Within r²SCAN, Pb$_{15}$Zr$_{16}$NbO$_{48}$ (P1) is found to have a ΔE$_{f}$ of -2.70 eV atom⁻¹.

ordered Hg$_{0.25}$Cd$_{0.75}$S (P$\bar{4}$3m) was studied in r²SCAN+rVV10, where its ΔE$_{f}$ equals -0.64 eV atom⁻¹.

Within r²SCAN+rVV10, β-KBiSe$_{2}$ is found to have a ΔE$_{f}$ of -0.93 eV atom⁻¹.

Within r²SCAN, Na$_{2}$Mg$_{2}$O$_{3}$ (P2$_{1}$/c) is found to have a ΔE$_{f}$ of -2.23 eV atom⁻¹.

Within r²SCAN+rVV10, Ni2HfSb (P63/mmc) is found to have a ΔE$_{f}$ of -0.56 eV atom⁻¹.

Ag$_{2}$CdGeTeSe$_{3}$ (P1) was studied in r²SCAN+rVV10, where its ΔE$_{f}$ equals -0.30 eV atom⁻¹.

Within r²SCAN, Co$_{2}$Pt (I4/mmm) is found to have a ΔE$_{f}$ of -0.06 eV atom⁻¹.

Ca$_{4}$Bi$_{3}$ (I$\bar{4}$3d) was studied in r²SCAN+rVV10, where its ΔE$_{f}$ equals -1.03 eV atom⁻¹.

Within r²SCAN+D4, BiZr4Te3 (P-6m2) is found to have a ΔE$_{f}$ of -0.88 eV atom⁻¹.

Within r²SCAN, HfZr4N5 (I4/m) is found to have a ΔE$_{f}$ of -1.93 eV atom⁻¹.

BiCu$_{4}$Al$_{3}$(SO$_{4}$)$_{8}$ (C2/m) was studied in r²SCANh, where its ΔE$_{f}$ equals -1.59 eV atom⁻¹.

Within r²SCAN, Fe3Rh4Si (R-3m) is found to have a ΔE$_{f}$ of -0.41 eV atom⁻¹.

Within r²SCAN, beta-Rb$_{2}$C$_{2}$O$_{4}$ is found to have a ΔE$_{f}$ of -1.66 eV atom⁻¹.

Zr$_{4}$Os$_{7}$Ge$_{6}$ (Im$\bar{3}$m) was studied in r²SCAN, where its ΔE$_{f}$ equals -0.53 eV atom⁻¹.

Within r²SCAN+rVV10, Rb$_{2}$Zn$_{3}$SiAs$_{4}$ (C222) is found to have a ΔE$_{f}$ of -0.45 eV atom⁻¹.

SrAuSi$_{3}$ (I4mm) was studied in r²SCAN, where its ΔE$_{f}$ equals -0.38 eV atom⁻¹.

Li$_{5}$Fe$_{7}$O$_{12}$ (C2) was studied in HSE06, where its ΔE$_{f}$ equals -1.84 eV atom⁻¹.

Hf2TaMn3 (P-3m1) was studied in r²SCAN, where its ΔE$_{f}$ equals 0.00 eV atom⁻¹.

Within r²SCAN+rVV10, LuMoO4 (C2/c) is found to have a ΔE$_{f}$ of -2.94 eV atom⁻¹.

Be16Hg16STe31 (C2, monoclinic) was studied in HSEsol, where its ΔE$_{f}$ equals -0.37 eV atom⁻¹.

Within r²SCAN+rVV10, SrEuAs$_{2}$ (P$\bar{6}$2m) is found to have a ΔE$_{f}$ of -1.32 eV atom⁻¹.

SnMoO$_{2}$ (C2/m) was studied in HSE06+D3, where its ΔE$_{f}$ equals -1.24 eV atom⁻¹.

Ca$_{7}$AlMo$_{8}$O$_{32}$ (P1) was studied in r²SCAN, where its ΔE$_{f}$ equals -2.67 eV atom⁻¹.

Rh4SnSb (Cmcm) was studied in r²SCAN, where its ΔE$_{f}$ equals -0.34 eV atom⁻¹.

SrBiZr$_{7}$O$_{16}$ (P1) was studied in r²SCAN, where its ΔE$_{f}$ equals -3.42 eV atom⁻¹.

CaAl2O4 (P21/c) was studied in HSEsol, where its ΔE$_{f}$ equals -3.23 eV atom⁻¹. Experimentally, it has a formation enthalpy of -2327 kJ/mol, or -3.445 eV/atom (298 K).

In$_{2}$AlSb$_{3}$ (I$\bar{4}$m2) was studied in r²SCAN+rVV10, where its ΔE$_{f}$ equals -0.21 eV atom⁻¹.

Na3BiMg2O6 (C2/m) was studied in r²SCAN, where its ΔE$_{f}$ equals -2.02 eV atom⁻¹.

KCuZrS$_{3}$ (Cmcm) was studied in r²SCAN, where its ΔE$_{f}$ equals -1.50 eV atom⁻¹.

Within r²SCAN, LaAgAl2 (R-3m) is found to have a ΔE$_{f}$ of -0.45 eV atom⁻¹.

Within r²SCAN, LiSr2Ge3 (Fmmm) is found to have a ΔE$_{f}$ of -0.65 eV atom⁻¹.

Within HSE06, Mg7PtV8O16 (P-1) is found to have a ΔE$_{f}$ of -2.43 eV atom⁻¹.